{"compound": "amorphous HfO2 surface with OH at an areal density of 6.7 nm⁻²", "system": "Al atom (bonded to 3 C, and to O of the surface) of intact adsorbed AlMe3, coverage 0.84 per nm²", "method": "r2SCAN ΔSCF on r2SCAN+rVV10 geometries", "remark": "its lab check passed, but had no case like this; one small patch, and a learned potential made the glass; its calibration, in a metal, may not carry over; a bond of the surface opens", "binding energy E_b of the aluminum 2p3/2 level with respect to the vacuum level of the surface without adsorbates (calibrated to one measured line) [eV]": 77.16}
{"compound": "the gas-phase dissociative ionization e⁻ + CHCl → CH⁺ + Cl + 2 e⁻", "method": "CCSD(T)//ωB97X-D3(BJ)", "remark": "a ground state's spin is unsure; spin-contaminated", "0 K thermochemical threshold energy [eV]": 14.53}
{"compound": "porous organosilicate glass (SiCOH) with two methyl groups to three Si (modelled as Si27C18O45H54)", "system": "reaction Si-CH3 + HF → Si-F + CH4 of one molecule with one Si-CH3 bond, lowest found in a search over such bonds", "method": "r2SCAN on r2SCAN+rVV10 geometries", "remark": "barely checked against measurements; the glass is a bond-switching model; probably about 0.2 eV too low, to judge by coupled cluster on molecules", "E(TS) − E(free molecule) − E(empty glass) [eV]": 1.37}
{"compound": "γ-CuTi-type ZrAg", "system": "r2SCAN structure", "method": "PBEsol + Boltzmann transport with a constant mean free path", "remark": "the same calculation in r2SCAN missed its lab check", "apparent carrier conc. n_Hall at 295 K (from magnitude of avg. R_H) [×10²² cm⁻³]": 7.23, "Hall mobility per nm of mean free path at 295 K [cm2/V·s]": 0.663}
{"compound": "beta-Si3N4", "system": "Si–vacancy complex (SiN–VN), on the N site with 3 Si neighbours at a mean 1.73 Å and the N site with 3 Si neighbours at a mean 1.74 Å, net spin 1 μB at charge +3 and 0 μB at charge +2", "method": "DFT (r2SCAN)", "remark": "the pair isn't bound at some charges; one charge would lose its carrier to a band; from an extrapolated curve; such values missed their lab check", "relaxation energy in charge state +3, from the equilibrium geometry of charge state +2 [eV]": 0.56, "Huang-Rhys parameter for charge state +3, from the relaxed geometry of charge state +2": 8.9}
{"compound": "rutile SnO2", "system": "N–H complex (N_O–H_i), charge +1, spin 1/2, about Cs symmetry, nucleus: Sn with 5 O at 2.03 to 2.07 Å and 1 N at 2.13 Å, 2.13 Å from the atom with the most spin", "method": "PBEsol on HSE06 geometries", "remark": "a lower, rearranged state exists; the isotropic part lacks core polarization", "isotropic ¹¹⁹Sn hyperfine coupling constant A_iso [MHz]": 262, "¹¹⁹Sn dipolar hyperfine coupling T (A∥ = a_iso + 2T) [MHz]": 6.72}
{"compound": "the aqueous reaction HCl + Ga(OH)2(OGa(OH)2(H2O))(H2O) → GaCl(OH)2(H2O) + Ga(OH)3(H2O)", "system": "undissociated molecules at 1 mol/L in pure water, no explicit solvent", "method": "ωB97M-V/SMD//B3LYP-D4", "remark": "checked against only a few measurements", "Δ_rG(25 °C) [kJ/mol]": -27.5, "Δ_rE (electronic) [kJ/mol]": -21.0}
{"compound": "pristine copper (111) substrate", "system": "O atom (in Cl3MoO; bonded to Mo, and to Cu of the surface) of reacted MoOCl4 (split into Cl3MoO (on Cu) and Cl (on Cu)), coverage 1.14 per nm²", "method": "RPBE ΔSCF on r2SCAN+rVV10 geometries", "remark": "not checked against measurements; other products may be lower", "ΔE_B(O 1s) relative to Mo-bonded O in MoOCl4 gas with the surface's pre-adsorption work function added [eV]": -3.66}
{"compound": "gaseous nitrogen trifluoride (NF3)", "system": "F atom (bonded to N; one of 3 alike), isolated molecule", "method": "HSE06 ΔSCF on r2SCAN+rVV10 geometries", "F 1s core-electron binding energy (CEBE) relative to vacuum after calibration to a single measured line [eV]": 694.85, "F 1s core-level shift (CLS) from the line of F bound to H in gas-phase HF [eV]": 0.54}
{"compound": "amorphous silicon oxycarbide with 9% C and no H (modelled as Si42C10O64)", "system": "one CO molecule, at one cell's bottleneck, in a ring of 12 Si, 1 C and 11 O atoms, centred 2.84 Å from the nearest atom of the undisturbed glass, closest contact C to O 2.85 Å", "method": "rev-vdW-DF2 on r2SCAN+rVV10 geometries", "remark": "not checked against measurements; the glass is a bond-switching model; for the intact gas, which may also react with the glass", "bottleneck energy of the easiest permeation path through the glass, relative to the permeant in vacuum [eV]": -0.08, "activation energy for diffusion, from the most stable site to the top of the easiest path through the glass [eV]": 0.24}
{"compound": "a-Al2O3 slab with 7.2 surface OH per nm²", "system": "reaction [C2H3O2]* + Ru(tmm)(CO)3 → [C2H3O2]Ru(tmm)(CO)2* + CO (Ru(tmm)(CO)3 = tricarbonyl(trimethylenemethane)ruthenium) at a full inhibitor layer of acetic acid (bound by AcOH + OH* → C2H3O2* + H2O; 5.4 per nm²), less one molecule per cell,, 1.11 nm² cell, gas at 10 Pa", "method": "transition-state theory on rev-vdW-DF2//r2SCAN+rVV10", "remark": "not checked against measurements; an unconfirmed saddle; one patch of a glass that a learned potential made; the reference layer relaxed to a lower form; the slab has a lower form; with estimated vibrations", "log₁₀ of the net reaction rate per surface site (s⁻¹) at 150 °C, side reactions ignored": -18.6, "log₁₀ of the net reaction rate per surface site (s⁻¹) at 250 °C, side reactions ignored": -15.3, "log₁₀ of the net reaction rate per surface site (s⁻¹) at 350 °C, side reactions ignored": -13.1}
{"compound": "MeSH adsorbed on Si(100)-(2×1), with one OH and one H on each dimer, and every OH on the same side of the row", "system": "coverage 0.85 per nm², intact", "method": "RPBE-D3//r2SCAN+rVV10", "remark": "not checked against measurements", "adsorption energy, defined as E(adsorbate/surface) − E(surface) − E(free adsorbate) [eV]": -0.47}
{"compound": "one H2O molecule on free-standing monolayer h-BN with a triangular nine-atom hole (six B and three N) whose 9 rim atoms each carry one H", "system": "at the transition state for passing through", "method": "r2SCAN+rVV10", "remark": "the top lies outside the opening, and another way may avoid it", "imaginary frequency along the path in the rigid-sheet approximation [cm^-1]": 149}
{"compound": "amorphous SiOₓ with x = 1.75 (modelled as Si40O70)", "system": "reaction Si-O + HF → Si-F + H-O of one molecule with one Si-O bond, at one 1.63 Å bond picked as typical, with the attacked Si bonded to 3 O and 1 Si, and the leaving O to 2 Si at an angle of 147° to the bond, with the molecule beside it, before it reacts", "method": "r2SCAN+rVV10", "remark": "the glass is a bond-switching model", "d(Si–O) between the attacked and leaving atoms [Å]": 1.63, "Si–F distance (attacked atom to the molecule's F) [Å]": 3.09, "distance between the F of the molecule and the transferred H [Å]": 0.96, "O(leaving)–H(transferred) distance [Å]": 3.84}
{"compound": "cleavage of the Sc–O bond by aqueous F⁻ in the Sc(OH)F(H2O)-OSc(OH)2(H2O) cluster model of Sc2O3", "system": "3 further explicit waters, etchant at 1 mol/L, a path on which the metal first binds the new group", "method": "ωB97M-V/SMD//B3LYP-D4", "remark": "this method missed its lab check; the change with temperature is unreliable; the metal has fewer neighbors than in many solids, so may react far more easily than its film; the metal may hold too few waters; ωB97M-V's barriers on metals are below measured ones; forms with a further bridge, which can be much lower, were left out", "overall free-energy barrier ΔG‡ (80 °C, largest climb from the reactants or any earlier minimum) [kJ/mol]": 53.9, "log10 of the reaction rate per bond in 1/s from the Eyring equation at 80 °C with 1 M etchant": 4.9}
{"compound": "Br substituting for one Ni atom at a depth of 3.3 Å in Ni/Si-terminated NiSi(010)", "system": "axes b < a < c", "method": "RPBE on rescaled rev-vdW-DF2 geometries", "remark": "the same calculation in rev-vdW-DF2 missed its lab check on pure metals; metastable, as a structure with a displaced host atom lies lower; reference state: metastable, as a structure with a displaced host atom lies lower", "impurity segregation energy, E(this site) − E(same site type 5.0 Å deep) [eV]": -0.31}
{"compound": "gaseous NiHCl⁺", "system": "doublet, rearranged, cation of: chlorohydridonickel", "method": "ωB97X-D3(BJ)", "zero-point energy correction [eV]": 0.229}
{"compound": "hexagonal GeO2", "system": "F interstitial defect (F_i), in the growth that favours it most, with chemical potentials relative to the elements of -2.43 eV for F", "method": "r2SCAN with HSE06 band edges", "remark": "a lower state may be missing; not checked against measurements", "formation energy E_f of the defect with charge +1 for a Fermi level at the top of the valence band [eV]": 1.14, "formation energy E_f of the defect with charge 0 for a Fermi level at the top of the valence band [eV]": 2.79, "formation energy E_f of the defect with charge -1 for a Fermi level at the top of the valence band [eV]": 5.04, "formation energy (E_F = E_g/2) [eV]": 2.30}
{"compound": "interstitial H near the interface of nitrided SiO2 on 4H-SiC(11-20)", "system": "3.8 Å into the 4H-SiC from interface 2, bonded to 1 C + 1 Si at charge +1, bonded to 3 Si at charge -1", "method": "TASK", "remark": "one site in one model; shallow levels aren't counted", "favored charge state with the Fermi energy at the 4H-SiC VBM [e]": 1, "q at E_F = E_CBM (4H-SiC) [e]": -1}
{"compound": "(10-10)-plane 180° domain wall of wz-CuI", "system": "the zigzag inversion boundary IDB*, at -3% biaxial strain across the polar axis", "method": "DFT (r2SCAN)", "remark": "not checked against measurements", "ΔP across the domain wall [μC/cm2]": 57.2}
{"compound": "B-doped wurtzite AlN with B on 4.17% of cation sites", "system": "(0001) film at 0% biaxial strain, one quasi-random Al46B2N48 cell, uniform polarization reversal through the layered hexagonal structure", "method": "HSE06 on r2SCAN+rVV10 geometries", "calculated E_g (at the transition state) [eV]": 4.82}
{"compound": "the aqueous cleavage of the Ge-O bond of GeF3-OGe(OH)3 (a cluster model of GeO2) by HF", "system": "3 further explicit waters, etchant at 1 mol/L, associative path", "method": "LC-ωPBE-D3(BJ)/SMD//B3LYP-D4", "remark": "this method missed its lab check", "Gibbs free energy at 25 °C of the fifth transition structure (breaking Ge–O bond) referenced to the infinitely separated reactants [kJ/mol]": -13.9, "ΔG of the product complex vs. separated reactants (25 °C) [kJ/mol]": -52.4}
{"compound": "cation-deficient wurtzite AlN with 2.08% of cation sites vacant to compensate Hf on 6.25% of cation sites", "system": "stress-free, one quasi-random Al44Hf3N48 cell", "method": "DFT (r2SCAN)", "remark": "not checked against measurements", "lattice parameter a [Å]": 3.142, "lattice parameter c [Å]": 5.003}
{"compound": "3C-SiC", "space_group": "F-43m", "system": "Mn on Si's site, in its lowest form at each charge", "method": "DD-r2SCAN", "remark": "not checked against measurements", "relaxation volume at charge -1, Fermi level at the top of the valence band [Å^3]": 5.1, "relaxation volume (charge state -1, electron reservoir at the CBM) [Å^3]": 5.5, "min. slope of formation energy vs. (001) biaxial tensile strain across orientational variants of the defect, q = -1, E_F = VBM [meV/%]": -182, "maximum dE_f/dε over defect orientations for biaxial tensile strain in the (001) plane, q = -1, E_F at the VBM [meV/%]": -61, "strain sensitivity of the defect formation energy under [110] uniaxial tensile stress, signed minimum over orientations (q = -1, Fermi level at VBM) [meV/%]": -97, "upper limit over orientations of the formation energy vs. tensile strain slope, uniaxial stress along [110], charge -1, Fermi energy at the valence band edge [meV/%]": -32}
{"compound": "a-InGaZnO (In:Ga:Zn = 1:1:4)", "system": "12 In atoms, defect-free, quenched sample 2", "method": "LAK on r2SCAN geometries", "remark": "such values missed their lab check, which had only other elements; a learned potential made the glass", "¹¹⁵In C_Q magnitude averaged over all sites [MHz]": 187, "mean abs(C_Q) of ¹¹⁵In (5 sites, In–O CN = 5) [MHz]": 208, "mean abs(C_Q) of ¹¹⁵In (7 sites, In–O CN = 6) [MHz]": 171}
{"compound": "polar orthorhombic (Pca21) ZrO2 with Al on 6.25% of the cation sites and compensating vacancies on 1.56% of the O sites", "system": "(111) film at 0% biaxial strain, one quasi-random Zr30Al2O63 cell", "method": "DFT (r2SCAN)", "remark": "not checked against measurements", "lattice parameter a [Å]": 5.285, "b lattice parameter [Å]": 5.054, "lattice parameter c [Å]": 5.072}
{"compound": "4H-SiC (P63mc) with P on 6.25% of the Si sites (3.0×10²¹ cm⁻³)", "system": "periodic array of neutral dopants, site beside 4 C (quasi-cubic), at the undoped r2SCAN lattice, site symmetry 3m, no spin-orbit coupling", "method": "TASK on r2SCAN geometries", "remark": "not checked against measurements; another form is close in energy, and other methods may prefer it", "number of conduction electrons per impurity atom": 1}
{"compound": "an isolated pair of neutral F atoms", "system": "lowest electronic state found, relative to the separate atoms", "method": "scalar-relativistic r2SCAN", "remark": "not checked against measurements", "interatomic potential at 0.07 Å [eV]": 10524.9, "interatomic potential at 0.1 Å [eV]": 6251.4, "interatomic potential at 0.125 Å [eV]": 4378.4, "interatomic potential at 0.15 Å [eV]": 3216.5, "interatomic potential at 0.2 Å [eV]": 1933.5, "interatomic potential at 0.25 Å [eV]": 1266.8}
{"compound": "Zr", "space_group": "#194", "system": "Ta in solid solution", "method": "PBEsol on r2SCAN geometries", "remark": "the same calculation in r2SCAN missed its lab check on differences between solutes", "activation energy for vacancy-mediated diffusion at equilibrium, referenced to the most stable site [eV]": 2.95}
{"compound": "freestanding (101)-oriented tetragonal Hf0.5Zr0.5O2 (P42/nmc) thin film with a thickness of 8 cation layers", "system": "indexed on a 3.6 × 3.6 × 5.2 Å cell, Hf and Zr in alternate planes, bare", "method": "r2SCAN+rVV10", "remark": "not checked against measurements; the k-mesh can miss a band edge", "ionisation energy I (mean of top and bottom faces) [eV]": 7.14, "EA (average of both surfaces) [eV]": 2.78, "calculated E_g (counting any surface states) [eV]": 4.36}
{"compound": "BaHg2Tl2", "space_group": "#136", "system": "r2SCAN structure", "method": "LAK + Boltzmann transport with a constant mean free path", "remark": "the same calculation in r2SCAN missed its lab check; the mean Hall coefficient's sign depends on the scattering that is assumed", "ordinary R_H (B ∥ a, B → 0, 295 K) [×10⁻¹⁰ m³/C]": -1.79, "low-field ordinary Hall coeff. (295 K, B ∥ c, n-type negative) [×10⁻¹⁰ m³/C]": 7.88, "295 K ordinary Hall coeff. (low field, avg. over directions, − for electrons, + for holes) [×10⁻¹⁰ m³/C]": 1.44}
{"compound": "wurtzite GaN", "system": "missing N atom (VN), charge +2, spin 1/2, about C3v symmetry", "method": "DD-PBE0 on HSE06 geometries", "remark": "this charge is never the stable one", "total net spin on gallium atoms [electrons]": 0.65, "total net spin on nitrogen atoms [electrons]": 0.35}